DFT results

Q: What does HSE06 give for Si on Al's site next to a vacancy of Al in wurtzite AlN in P63mc (charge +1, spin 3/2, about C1 symmetry, nucleus: Al with 4 N at 1.87 to 1.89 Å, 4.64 Å from the atom with the most spin) (remark: the ground state is unsure)?
A: The ²⁷Al nuclear quadrupole coupling constant (NQCC) is 3.63 MHz, the quadrupolar asymmetry parameter η_Q is 0.28, the spin density integrated over the atom's Voronoi cell is 0.000 electrons, the PAW-sphere s spin population of the atom is -0.003 electrons, the site-projected net spin of p character (PAW sphere) is -0.005 electrons and the atomic d spin population ρ_d (PAW sphere) is 0.004 electrons.